First-principles data

crystal & symmetry & case & experimental value & method & result \\
\hline
Ba2UMnS6 & Fm-3m & - & - & DFT (PBEsol) & maximum atom-resolved spin moment 3.640 Bohr magnetons \\
Sr$_{3}$SiSe & Imma & - & - & vdW-DF-C09 & cell volume per atom 35.8 Å³/atom \\
CrCu$_{2}$ZnN & P4/mmm & - & - & SevenNet-0 (machine-learned potential) & formation energy per atom -0.01 eV atom⁻¹ \\
HfB$_{12}$ & Fm$\bar{3}$m & - & - & SCAN+rVV10 & optical reflectance for 589 nm light 27.35 %; 589 nm refractive index 1.288; extinction coefficient at 589 nm 1.363; 193 nm refractive index 2.212; extinction coefficient at 193 nm 1.614 \\
Sc$_{3}$InGaN$_{5}$ & Imm2 & - & - & LDA (VWN) & theoretical min. direct gap 1.016 eV \\
MnCo2Ge & Fm-3m & +2% biaxial strain in the (111) plane, other dimensions held & unstrained MnCo2Ge (Fm-3m): ordered moment = 3.61 μB (for Mn, spin moment, neutron scattering) & DFT (LDA) & DOS near E$_{F}$ (about ±0.2 eV) 0.347 states/eV per atom; mean magnitude of the group velocity on the Fermi surface 4.822 10⁵ m/s; degree of spin polarisation around E$_{F}$ 86.31 %; maximum atom-resolved spin moment 3.288 Bohr magnetons \\
CrNi$_{6}$Sn & P4/mmm & - & - & DFT (PBEsol) & DOS near E$_{F}$ (about ±0.2 eV) 0.925 states/eV per atom; degree of spin polarisation around E$_{F}$ 61.85 %; maximum atom-resolved spin moment 1.682 Bohr magnetons \\
Cs2AgRhCl6 & Fm-3m & - & - & hybrid DFT (HSE06) & energy at which optical absorption first reaches 10 per micrometre 3.506 eV; optical reflectance for 589 nm light 14.22 %; 589 nm refractive index 2.211; extinction coefficient at 589 nm 0.000; 193 nm refractive index 1.652; extinction coefficient at 193 nm 0.479 \\